Calculations on an O atom (bonded to 3 In and 1 Zn; 3.95 Å from the defect) at interstitial H (charge -1; as a hydroxyl; nearest metals Zn at 2.3 Å, In at 2.5 Å, Ga at 2.6 Å, In at 2.8 Å and In at 3.4 Å) in amorphous oxide with a metal composition of In:Ga:Zn = 3:2:1 with DFT-r2SCAN (remark: not checked against measurements; a learned potential made the glass; it may ionize in a larger cell; metals trap two of the electrons, and in HSE06 such forms are almost never as stable as charge +1; without the cell's charged background, about 0.2 eV higher per unit of positive charge; with the core hole its sign may differ) yield an initial-state contribution to the O 1s binding energy shift from the average over O atoms in the defect-free film of 0.26 eV and an O 1s binding energy shift in the initial-state approximation, relative to the same atom without the defect of 0.16 eV.
Calculations on Co on Te's site in free-standing monolayer 2H-MoTe2 with DFT-HSE06 (remark: a hybrid suits the metal reservoir poorly; a lower bound, as the guest's own compounds aren't counted; not checked against measurements) yield an E^f[D^0] at the Mo-rich limit, with hcp Co as the Co reservoir of 2.20 eV and an E^f[D^0] at the Te-rich limit, with hcp Co as the Co reservoir of 2.70 eV.
With DFT-r2SCAN, we obtain for amorphous indium zinc oxide (In:Zn = 2:1 in atomic ratio) with interstitial oxygen (at a site where it rests at charge 0 as a peroxide ion, with O bonded to Zn at 2.03 Å, In at 2.18 Å, Zn at 2.44 Å, and O bonded to Zn at 2.09 Å, In at 2.28 Å, In at 2.56 Å) (remark: a learned potential made the glass; not checked against measurements, and a related check on crystals missed; a single hole may be bound too weakly; one site in one model) an effective correlation energy U_eff of -0.56 eV.
With PBEsol + Boltzmann transport with electron-phonon scattering, we obtain for LiMg$_{2}$Tl (Fm$\bar{3}$m, #225) (remark: the same calculation in r2SCAN missed its lab check on Hall coefficients for a constant mean free path; the lattice has imaginary phonons at 295 K in one or more functionals) an ordinary R$_{H}$ at 295 K (low-field limit, negative if electron-like) of 4.73 ×10⁻¹⁰ m³/C and a phonon-limited Hall mobility μ$_{H}$ at 295 K of 15 cm2/V·s.
With r2SCAN-D4//ωB97X-D3(BJ), we obtain for the gas-phase dissociative ionization e⁻ + InMe(OH) → InMe⁺ + OH + 2 e⁻ (remark: not checked against measurements) an E$_{th}$ (thermochemical, 0 K) of 9.84 eV.
With r2SCAN with a full core hole, we obtain for an O atom (neighbours Ga at 1.92 Å (which has 5 O), In at 2.05 Å (5 O), In at 2.12 Å (6 O)) in amorphous oxide with a metal composition of In:Ga:Zn = 2:2:1 (defect-free, melt-quenched sample 4, broadened by 1 eV, energy scale aligned to the experimental peak of ZnO) (remark: such values missed their lab check; a learned potential made the glass) an O K-edge absorption threshold (taken at a cross-section of 0.25 Mb) of 531.52 eV, a center of gravity of the O K-edge absorption from 528 to 548 eV of 538.64 eV, an E$_{peak}$ (O K-edge XAS, peak 1 of 4) of 533.9 eV, an energy of the 2nd of 4 peaks in the O K-edge XANES of 539.9 eV, an E$_{peak}$ (O K-edge absorption, peak 3 of 4) of 541.5 eV and a 4th peak energy in O K-XANES (of 4 peaks) of 546.0 eV.
Calculations on the gas-phase reaction AlH2(tBu) → AlH3 + Me2C=CH2 with PBE0-D3(BJ) (remark: not checked against measurements) yield an enthalpy of reaction at 298 K of 95.8 kJ/mol and a reaction entropy at 298 K and 1 bar of 136 J/(mol K).
With DFT-PBEsol, we obtain for C54-titanium disilicide (r2SCAN-optimized geometry with lattice parameters a < b < c) a ballistic conductance per unit area across the (001) plane of 0.535 ×10¹⁵ S/m², a ballistic conductance per unit area across the (100) plane of 0.671 ×10¹⁵ S/m², a ballistic conductance per unit area across the (010) plane of 0.592 ×10¹⁵ S/m², a ballistic conductance per unit area across the (110) plane of 0.655 ×10¹⁵ S/m², a ballistic conductance per unit area across the (101) plane of 0.644 ×10¹⁵ S/m² and a ballistic conductance per unit area across the (011) plane of 0.611 ×10¹⁵ S/m².